First-principles data

Crystal & System & Theory & Remark & C_Q (e²qQ/h) of ¹⁷O [MHz] \\
\hline
amorphous InGaZnO4 (cooled at 270 K/ps) & O atom (bonded to 1 In, 2 Ga and 1 Zn; 3.55 Å from the defect) at interstitial H (charge -1; as H on metal; nearest metals In at 1.8 Å, In at 2.8 Å, Zn at 3.1 Å, Ga at 3.1 Å and Zn at 3.3 Å) & HSE06 on r²SCAN geometries & such values missed their lab check; a learned potential made the glass; usually not the lowest form at this charge & -3.36 \\